Simulation summary

According to r²SCAN, BaNiTe3 in P21/m has a cell volume per atom of 32.1 Å³/atom. At the r2SCAN+U level, Co3ZrO5 in P21/c shows a formation energy per atom of -2.06 eV/atom. At the r²SCAN level, GaHf3In2 in Cmmm, #65 shows a formation energy per atom of -0.29 eV/atom. According to r²SCAN, Mo3N6W in P-31m, #162 has a cell volume per atom of 11.2 Å³/atom. At the r²SCAN level, BaLi2Mn4N4 in I4/mmm, #139 shows a largest atom-resolved magnetic moment of 3.31 μB and a magnetisation μ0M of 0.00 T. According to r²SCAN, Sr2SbF in C2/m has a cell volume per atom of 28.9 Å³/atom. At the r2SCAN+rVV10 level, O5Sn3Ti in P2_1/c, #14 shows a crystallographic density Dx of 5.60 g/cc, a ΔE vs. competing phases of 64 meV per atom and an atomisation energy per atom of 5.32 eV/atom. At the r2SCAN+U level, Fe4H2K2Mn7O22 in P1, #1 shows a formation energy per atom of -1.77 eV/atom.